Calculated properties

formula & symmetry & system & experiment & method & remark & result \\
\hline
monoclinic Bi2Sb2Se3TeS2 & No. 8 & - & - & PBE+D3(BJ) & - & density 6.615 g/cm3; average nearest-neighbor distance 2.794 angstrom; cell length a 19.18 angstrom; cell length b 4.086 angstrom; unit-cell parameter c 7.057 angstrom; angle β between the conventional lattice vectors a and c 98.35 deg \\
delafossite silver chromite & - & Zn_{Ag}, 1 in 7 & - & LDA+U & not the ground state & net μ_spin per cell 20 μB; largest local spin magnetic moment μ_spin 2.908 μB \\
rhombohedral titanium niobium carbide TiNbC2 & No. 166 & (11-20) slab, 6.2 Å film & - & PBEsol & - & surface energy 3.7 J/m2 \\
orthorhombic Ge2SSe & No. 26 & two-dimensional (2D) nanosheet, 2 layers & - & rev-vdW-DF2 & doubtful & electron affinity (EA) 3.6 eV \\
monoclinic Sn2BiSb3Te8 & No. 6 & - & - & rev-vdW-DF2 & - & volume 33 Å^3/atom \\
monoclinic tin molybdenum sulfide SnMoS4 & No. 8 & two-dimensional (2D) nanosheet, 1 layer & - & LDA & - & work function Φ 6.0 eV \\
trigonal indium gallium arsenide InGaAs2 & No. 156 & - & - & PET-OMAD-S+D3(BJ) (machine-learned potential) & doubtful: the cell and its end members may not have kept one structure & energy relative to the composition-weighted average of InAs and GaAs in their P63mc forms 27.22 meV per atom \\
monoclinic intermetallic FeCo2Ni2 & No. 12 & (100) slab, 10.6 Å film & - & PBEsol & - & net magnetic moment μ 1.5 μ_B/atom \\
monoclinic intermetallic NiCu2 & No. 12 & (100) slab, 7.6 Å film & - & EAM (force field) & - & surface energy 2.6 J/m2 \\
cubic carbon (C) & No. 227 & (111) slab, 8.2 Å film, hydrogen-capped & - & PBEsol & - & electron affinity (EA) 0.8 eV \\
orthorhombic gallium aluminum antimonide Ga2AlSb3 & No. 44 & (100) slab, 6.5 Å film & - & rVV10 & - & ionisation energy 4.8 eV \\
θ-TaN & P-6m2 & (11-20) surface, 7.4 Å film & - & PET-OMat-S (machine-learned potential) & - & surface energy 2.6 J/m2 \\
monoclinic HfTa2MoW2C6 & No. 6 & - & - & LDA & doubtful: it includes the strain energy of another functional's geometry & energy relative to the composition-weighted average of HfTa2Mo3C6 and HfTa2W3C6 in their Pm forms 0.177 meV per atom \\
MgZnF4 & Cmmm & (100) surface, 13.4 Å film & - & SevenNet-0 (machine-learned potential) & - & surface energy 0.4 J/m2 \\
tetragonal strontium hafnium ruthenium oxide Sr2HfRuO6 & No. 87 & Cl_{O} (6-fold site), 16.7% Cl & - & r2SCAN & doubtful & density of states within about 0.4 eV of the Fermi energy 0.115 states/eV per atom; spin polarisation of the electronic states near the Fermi level -84.95 % \\
trigonal indium gallium aluminum arsenide InGa4AlAs6 & No. 156 & neutral Al_{As} (site 3 of 6), 36-atom cell, from the pure elements & - & PET-OMat-S (machine-learned potential) & - & formation enthalpy 2.2 eV \\
orthorhombic vanadium pentoxide (V2O5) & No. 59 & (010) slab, 5.8 Å film & - & PET-OMAD-S (machine-learned potential) & - & surface energy 0.7 J/m2 \\
α-tin monoxide & No. 129 & N_{O}, under +1.2% of biaxial strain in the (001) plane, 25% N & - & r2SCAN+rVV10 & - & density of states within about 0.4 eV of the Fermi energy 0.190 states/eV per atom \\
cubic titanium (Ti) & No. 225 & (110) slab, 22.9 Å film & bulk Ti (hexagonal): band gap 0 eV (a metal, no gap) & LDA & - & calculated bandgap 0.0 eV \\
fcc lithium & - & (001) slab, 10.8 Å film & - & SCAN & - & surface energy 0.5 J/m2 \\
InSe & - & sheet & - & LDA & - & electron affinity (EA) 4.8 eV \\
Mg5ZnO6 & Cm & neutral O vacancy (site 2 of 6), 36-atom cell & - & PBEsol & - & mean outward NN displacement Δr around the defect 0.024 angstrom; largest displacement magnitude among host-lattice atoms 0.083 angstrom \\
B2 BeNi & - & - & - & PBEsol & - & enthalpy of formation -0.5 eV atom⁻¹ \\
rhombohedral sodium lithium tantalum oxide NaLiTa2O6 & No. 146 & - & - & MACE-MPA-0 (machine-learned potential) & - & enthalpy of formation -2.8 eV atom⁻¹ \\
cubic lithium arsenide (Li3As) & No. 225 & (110) slab, 19.5 Å film & - & PBE+D3(BJ) & - & ionisation energy 3.9 eV \\
tetragonal strontium cobalt germanide SrCo2Ge2 & No. 139 & (101) slab, 3.7 Å film & - & PBEsol & - & surface energy 1.4 J/m2 \\
Ni2TlS2 & I4/mmm & Se substituting for S, 1 in 10 & - & PBEsol & - & cell length a 3.723 angstrom; unit-cell parameter c 12.62 angstrom; mean dopant–neighbour distance over the 4 closest atoms 2.377 angstrom; volume change per atom 1.014 % \\
BeZn2S2Se & P3m1 & (11-20) surface, 5.6 Å film & - & HSE06@PBE & - & calculated minimum direct energy gap 3.363 eV \\
tetragonal hafnium titanium nitride HfTiN2 & No. 123 & (110) slab, 10.9 Å film & - & PBE & - & work function Φ 2.4 eV \\
orthorhombic magnesium silicon nitride & - & (010) slab, 16.2 Å film & - & PET-OMat-S (machine-learned potential) & - & surface energy 2.0 J/m2 \\
indium oxide (In2O3) & - & film with its surfaces parallel to the (0001) planes, about 10 Å thick, with Y for the outermost In & - & revTPSS & - & calculated minimum direct energy gap 2.076 eV \\
monoclinic cesium rubidium fluoride Cs4RbF5 & No. 12 & - & - & PET-MAD-S 1.6 (machine-learned potential) & - & min. optical phonon freq. at Γ (imag. as negative) 43.94 cm-1 \\